Computed values

| Compound | Case | Theory | Remark | Result |
|---|---|---|---|---|
| hydrogenated amorphous Si network (H12Si108) in which 10% of the atoms are H | reaction Si-H + HBr → Si-Br + H2 of one molecule with one Si-H bond, minimum over the sampled bonds of this type | rev-vdW-DF2 on r2SCAN+rVV10 geometries | the same calculation in r2SCAN+rVV10 missed its lab check on reaction energies; a learned potential made the glass; some cells of the glass have a lower form | reaction energy (from the free gas and the empty glass, with the by-product removed to the gas, negative if favourable) -1.04 eV |
| cyclo[CH2CH2CH2CH2CH2CH2CH2CH]* → cyclo[CH2CH2CH2CH2CH2CH2CHCH]* + H* on Rh(100) | - | r2SCAN+rVV10//rev-vdW-DF2 | not checked against measurements | reaction energy (each species adsorbed separately) -0.73 eV |
| otherwise adsorbate-free GaSb(110) surface | reaction Cl* + H* → HCl(g) (recombinative desorption) at two top atoms that face each other across a trough (Ga-Cl and Sb-H), 1.58 nm² supercell | ωB97M-V//r2SCAN+rVV10 | not checked against measurements | reaction energy (to the separated products) 0.90 eV; reaction energy (to the adsorbed products, before desorption) 0.50 eV; desorption energy of the gaseous product 0.40 eV |
| clean tungsten (110) surface | reaction F* + SiMe3* → SiMe3F (ligand's removal by a reducing agent's fragment; following SiMe3F → SiMe3* + F*; the grafted Si is bonded to three W of the surface), 1.13 nm² supercell | rev-vdW-DF2//r2SCAN+rVV10 | not checked against measurements; other bonds change too | reaction energy (to the separated products) 1.05 eV; reaction energy (to the adsorbed products, before desorption) 0.10 eV; desorption energy of the gaseous product 0.95 eV |
| reaction H2* + F* → HF* + H* on Mo(321) precovered with 10.8 F per nm² | supercell area of 1.11 nm² | rev-vdW-DF2 | not checked against measurements | reaction energy (each species adsorbed separately) 0.27 eV |
| cleavage of surface-bound AlCl into adsorbed Al and Cl atoms on the Al-terminated (10-11) facet of Ni2Al3 | - | rev-vdW-DF2 | this method puts whole depositions too far uphill | reaction energy (each species adsorbed separately) -0.33 eV |
| otherwise H-covered Ge(001)-2×1 | reaction SnH3* + H* → SnH2* + H2(g) (elimination from an adsorbed fragment; the group's H leaves with the other site's H) at neighbouring atoms of two dimers in one row (Ge-SnH3 and Ge-H), 2.56 nm² cell | r2SCAN+rVV10 | not checked against measurements | reaction energy (to the separated products) 0.48 eV; reaction energy (to the adsorbed products, before desorption) 0.43 eV; desorption energy of the gaseous product 0.06 eV |
| the reaction CH3C(CH)N* → CH2C(CH)N* + H* on Al/Cu-terminated θ-CuAl2(101) | - | r2SCAN+rVV10//rev-vdW-DF2 | not checked against measurements; the surface itself rearranges | reaction energy (each species adsorbed separately) 0.17 eV |
| otherwise H-passivated diamond(001)-2×1 | reaction SiH2(g) → SiH2* (addition to dangling bonds; one Si atom bonds to the bare site) at a bare C atom, neighbouring C site occupied by H, cell area 1.01 nm² | ωB97M-V//r2SCAN+rVV10 | not checked against measurements; a structure isn't fully relaxed | reaction energy (from the separated reactants to the product) -2.88 eV |
| elementary step Zr(C2H5)I3* → ZrI3* + C2H5* on the Al-terminated D0₂₃-ZrAl3(110) slab | - | optB88-vdW//rev-vdW-DF2 | this method puts whole depositions too far uphill | reaction energy (each species adsorbed separately) 0.21 eV |
| Zr2Al2O7 (amorphous) | reaction Zr-O + H2 → Zr-H + H-O of one molecule with one Zr-O bond, minimum over the sampled bonds of this type | rev-vdW-DF2 on r2SCAN+rVV10 geometries | the same calculation in r2SCAN+rVV10 missed its lab check on reaction energies; a learned potential made the glass; the search is unsure in glasses with a metal; the attacked bond doesn't fully break | reaction energy (from the free gas and the empty glass, negative if favourable) 0.62 eV |
| pristine NiO(100) surface | etch step *OH + *OH → *O + H2O(g) (H2O forming from OH and a neighbouring OH; once the site has reacted with 2 HBr), 1.38 nm² supercell | r2SCAN+rVV10 | not checked against measurements; no Hubbard U; the initial surface may have a lower form | reaction energy (to the adsorbed products, before desorption) 1.28 eV |